Calculated properties

(0001) surface of titanium carrying 3.4 Cl per nm² on the terrace, etch step *TiCl3 + *Cl → TiCl4(g) (the Ti is an adatom, and takes Cl from the terrace), 1.19 nm² cell / r2SCAN+rVV10 (remark: r2SCAN+rVV10's magnetism here may be an artefact; the saddle covers only part of the step) / Ti-Cl separation at the saddle point (bond formed in the reaction): 4.08 Å / length of the shortest of 3 scissile Ti-Cl bonds in the transition-state geometry: 2.40 Å / length of the longest of 3 scissile Ti-Cl bonds in the transition-state geometry: 2.98 Å / lower bound on the magnitude of the transition-state imaginary frequency: 114 cm⁻¹